With DFT-r2SCAN, we obtain for NbRuGa [P63/mmc] an optical dielectric constant (real part, 633 nm) of -2.0 and an imaginary permittivity ε″ at 633 nm of 26.

Calculations on C16H13F6N5O [P1, No. 1] with r2SCAN+rVV10 yield an average Bader volume of C of 7.7 Å^3, an average Bader volume of H of 5.7 Å^3, an average Bader volume of O of 17.2 Å^3, an average Bader volume of N of 13.3 Å^3 and an average Bader volume of F of 15.6 Å^3.

Calculations on C4H3KN2O2S [P2/c, No. 13] with r2SCAN+rVV10 yield an elastic stiffness C11 of 84.0 GPa, an elastic stiffness C12 of 14.2 GPa, an elastic stiffness C13 of 18.4 GPa, an elastic stiffness C22 of 26.9 GPa, an elastic stiffness C23 of 16.8 GPa and an elastic stiffness C33 of 46.7 GPa.

With DFT-r2SCAN, we obtain for ScGe3 [Cmcm, No. 63] a N_3d(EF) of Sc in states/(eV·Sc atom) of 0.46, a N_4s(EF) of Ge in states/(eV·Ge atom) of 0.024 and a N_4p(EF) of Ge in states/(eV·Ge atom) of 0.23.